DFT results

1. RbAgVTe3 (P21/m): r2SCAN+rVV10 calculated band gap in the presence of spin-orbit coupling 0.00 eV
2. Ba₈In₈O₁₉ (Cm, monoclinic): HSE06 hybrid DFT calculated band gap in the presence of spin-orbit coupling 2.51 eV
3. YCoSn (C2/m): r2SCAN meta-GGA calculated band gap in the presence of spin-orbit coupling 0.00 eV
4. Ni₃IrSb₈ (P2/m, monoclinic): r2SCAN meta-GGA calculated band gap in the presence of spin-orbit coupling 0.00 eV
5. La6Os2PtBr3 (C2/m): r2SCAN+rVV10 calculated band gap in the presence of spin-orbit coupling 0.00 eV
6. ZrTiAs₂Te₂ (Imm2, orthorhombic): HSE06 hybrid DFT calculated band gap in the presence of spin-orbit coupling 0.00 eV
7. Ag₂AuAsTe₄ (P2/m, monoclinic): HSE06 hybrid DFT calculated band gap in the presence of spin-orbit coupling 0.00 eV
8. Ni₄AuIn (F4̄3m, cubic): r2SCAN meta-GGA calculated band gap in the presence of spin-orbit coupling 0.00 eV
9. MgW₄Ir₅ (P4/mmm, tetragonal): r2SCAN meta-GGA calculated band gap in the presence of spin-orbit coupling 0.00 eV
10. YbPtGe₂ (Immm, orthorhombic): r2SCAN meta-GGA calculated band gap in the presence of spin-orbit coupling 0.00 eV
11. Mg₂TaNb₃N₆ (C2/m, monoclinic): r2SCAN meta-GGA calculated band gap in the presence of spin-orbit coupling 0.00 eV
12. K₄U₃NbO₁₂ (Im3̄m, cubic): r2SCAN+U calculated band gap in the presence of spin-orbit coupling 2.09 eV
13. Ca2NiIO6 (P21/c): r2SCAN+U calculated band gap in the presence of spin-orbit coupling 0.00 eV
14. La₃Pd₂Pt₇ (R3̄m, rhombohedral): r2SCAN meta-GGA calculated band gap in the presence of spin-orbit coupling 0.00 eV
15. Hf₃NiCu₂ (Cmmm, orthorhombic): r2SCAN meta-GGA calculated band gap in the presence of spin-orbit coupling 0.00 eV
16. YHfPd2 (R-3m): r2SCAN meta-GGA calculated band gap in the presence of spin-orbit coupling 0.00 eV